Crystal; Method; Remark; Result
lattice diffusion of Fe in fcc Cu; DFT (PBEsol); the same calculation in r2SCAN missed its lab check; diffusion activation energy Q, including any defect formation 2.16 eV
diffusion of Pd along the Σ9 (221)[1-10] symmetric tilt grain boundary of fcc Au; DFT (PBEsol); the same calculation in r2SCAN missed its lab check; "E_a along [1-10], with any defect formation energy included 1.31 eV; E_a along [11-4], with any defect formation energy included 1.32 eV"